Ag2HfMoF12 (space group Cmmm) was studied in rev-vdW-DF2, where its unit-cell edge length a equals 7.249 angstrom, its length of lattice vector b equals 7.268 angstrom, its lattice constant c equals 9.507 angstrom, its D_calc equals 4.762 g/cm3, its mean NN distance equals 1.972 angstrom and its shortest bond length from Ag to its first coordination sphere equals 2.264 angstrom. Within DFT-PBE, Au2GaAlS4 (space group I-4) is found to have a unit-cell edge length a of 5.667 angstrom, a lattice constant c of 10.72 angstrom, a D_calc of 5.971 g/cm3, a mean NN distance of 2.351 angstrom, a shortest bond length from S to its first coordination sphere of 2.288 angstrom and a longest S–neighbour distance in the first coordination sphere of 2.525 angstrom. Ga2AlN3 (space group Cmc21) was studied in DFT-PBEsol, where its unit-cell edge length a equals 3.158 angstrom, its length of lattice vector b equals 16.40 angstrom, its lattice constant c equals 5.127 angstrom, its D_calc equals 5.216 g/cm3, its mean NN distance equals 1.909 angstrom and its shortest bond length from Al to its first coordination sphere equals 1.887 angstrom. Within DFT-PBEsol, ZrNbMo2N4 (space group P2/m) (-0.75% isotropic strain within the (001) plane) is found to have a unit-cell edge length a of 4.986 angstrom, a length of lattice vector b of 2.876 angstrom, a lattice constant c of 5.787 angstrom, a D_calc of 8.644 g/cm3, a mean NN distance of 2.175 angstrom and a shortest bond length from N to its first coordination sphere of 2.144 angstrom.